First-principles data

Calculations on Ni(acac)2 adsorbed on Ni/Si-terminated NiSi(111) precovered with 7.8 Ni per nm² (1.54 nm² cell, acac: acetylacetonate) with rev-vdW-DF2 yield a sum of net atomic Bader charges over the adsorbate of -0.24 e, a work-function difference between the surface with and without the adsorbate of -0.92 eV and a wavenumber of the stiffest harmonic adsorbate mode of 3084 cm^-1.

With r2SCAN+rVV10, we obtain for BuSH adsorbed on bare monoclinic ZrO2(-111) (coverage 0.75 per nm², intact) (remark: at best metastable, as a reacted form is lower in r2SCAN+rVV10) an adsorbate charge state from Bader charge analysis (net charge, electron gain negative) of 0.04 e and a change in vacuum level on adsorption of -0.30 eV.

Calculations on Zr(NEtMe)4 adsorbed on fluorinated bixbyite In2O3(111), with 3.4 bridging F per nm² (coverage 0.56 × 10¹⁴ cm⁻², molecular state) with r2SCAN+rVV10 (remark: a bond of the surface opens) yield an adsorbate charge state from Bader charge analysis (net charge, electron gain negative) of 0.28 e and a change in vacuum level on adsorption of -0.96 eV.

With rev-vdW-DF2, we obtain for Rh(CH2CHCH2)(CO) on Al/Rh-terminated RhAl(110) in the presence of preadsorbed Al(CH3) (4.0 × 10¹⁴ cm⁻²) (simulation cell of 1.01 nm² in the surface plane) a sum of net atomic Bader charges over the adsorbate of -0.93 e, a work-function difference between the surface with and without the adsorbate of -0.12 eV and a wavenumber of the stiffest harmonic adsorbate mode of 3126 cm^-1.

With rev-vdW-DF2, we obtain for CH2 adsorbed on Si-terminated tetragonal MoSi2(112) precovered with 6.5 CH3 per nm² (1.24 nm² cell) (remark: the surface itself rearranges; the layer has a lower arrangement that the search missed; may include a further rebuilding of the surface) a sum of net atomic Bader charges over the adsorbate of -1.39 e, a work-function difference between the surface with and without the adsorbate of -0.05 eV and a wavenumber of the stiffest harmonic adsorbate mode of 2931 cm^-1.

With rev-vdW-DF2, we obtain for H(ads) on NbSi2(10-12) (Si termination, N precoverage 5.9 nm⁻²) (simulation cell of 1.53 nm² in the surface plane) (remark: the surface itself rearranges; the layer has a lower arrangement that the search missed) a sum of net atomic Bader charges over the adsorbate of -0.61 e, a work-function difference between the surface with and without the adsorbate of -0.03 eV and a wavenumber of the stiffest harmonic adsorbate mode of 1820 cm^-1.

With rev-vdW-DF2, we obtain for Al(CH3)3Cl on η2-CuAl(001), Al/Cu termination, axes chosen so that b < c < a a sum of net atomic Bader charges over the adsorbate of -0.86 e, an adsorption-induced work function change at a coverage of one adsorbate per 1.23 nm² of -0.08 eV and a wavenumber of the stiffest harmonic adsorbate mode of 3098 cm^-1.

With rev-vdW-DF2, we obtain for Zn adatom on Ru(0001) precovered with 15.7 Zn atoms per nm² (simulation cell of 1.59 nm² in the surface plane) a sum of net atomic Bader charges over the adsorbate of 0.06 e, a work-function difference between the surface with and without the adsorbate of -0.20 eV and a wavenumber of the stiffest harmonic adsorbate mode of 105 cm^-1.

Calculations on Ir(CH2CHCH) adsorbed on Si-terminated IrSi(011) (axes b < a < c) precovered with 15.3 Si per nm² (simulation cell of 1.57 nm² in the surface plane) with rev-vdW-DF2 (remark: the surface itself rearranges; the layer is metastable) yield a sum of net atomic Bader charges over the adsorbate of -1.97 e, a work-function difference between the surface with and without the adsorbate of -0.13 eV and a wavenumber of the stiffest harmonic adsorbate mode of 3075 cm^-1.

Calculations on Mo(CO)6-adsorbed hydroxylated m-HfO2 (001) surface, 7.6 bridging OH groups/nm² (coverage 0.95 × 10¹⁴ cm⁻², molecular state) with r2SCAN+rVV10 yield an adsorbate charge state from Bader charge analysis (net charge, electron gain negative) of -0.03 e and a change in vacuum level on adsorption of -0.16 eV.

Calculations on SiH3CH3 adsorbed on the Si-terminated Mo3Si(110) surface pre-covered by 5.9 I nm⁻² (simulation cell of 1.35 nm² in the surface plane) with rev-vdW-DF2 yield a sum of net atomic Bader charges over the adsorbate of -0.02 e, a work-function difference between the surface with and without the adsorbate of 0.00 eV and a wavenumber of the stiffest harmonic adsorbate mode of 3022 cm^-1.

With rev-vdW-DF2, we obtain for cyclo[C(CH2O)CHCHCHCH] adsorbed on Pt(111) a sum of net atomic Bader charges over the adsorbate of -0.21 e, an adsorption-induced work function change at a coverage of one adsorbate per 1.29 nm² of -0.99 eV and a wavenumber of the stiffest harmonic adsorbate mode of 3105 cm^-1.

Calculations on HfNF2 on Hf/N-terminated HfN(100) with rev-vdW-DF2 yield a sum of net atomic Bader charges over the adsorbate of -0.95 e, an adsorption-induced work function change at a coverage of one adsorbate per 1.03 nm² of 0.35 eV and a wavenumber of the stiffest harmonic adsorbate mode of 760 cm^-1.

With rev-vdW-DF2, we obtain for atomic C adsorbed on Si-terminated TaSi2(10-12) precovered with 5.9 O per nm² (1.53 nm² cell) (remark: the surface itself rearranges) a sum of net atomic Bader charges over the adsorbate of -2.40 e, a work-function difference between the surface with and without the adsorbate of 0.06 eV and a wavenumber of the stiffest harmonic adsorbate mode of 756 cm^-1.

Calculations on atomic H adsorbed on Si-terminated PtSi(011) (axes b < a < c) precovered with 17.7 Pt per nm² (1.58 nm² cell) with rev-vdW-DF2 yield a sum of net atomic Bader charges over the adsorbate of -0.06 e, a work-function difference between the surface with and without the adsorbate of 0.00 eV and a wavenumber of the stiffest harmonic adsorbate mode of 1397 cm^-1.

With rev-vdW-DF2, we obtain for SiH3Cl on CH2CHCH2-covered, Si-terminated CoSi2(111) (CH2CHCH2 coverage 6.3 nm⁻²) (simulation cell of 1.12 nm² in the surface plane) (remark: the surface itself rearranges; the search may have missed a lower arrangement of the layer) a sum of net atomic Bader charges over the adsorbate of 0.00 e, a work-function difference between the surface with and without the adsorbate of -0.14 eV and a wavenumber of the stiffest harmonic adsorbate mode of 2206 cm^-1.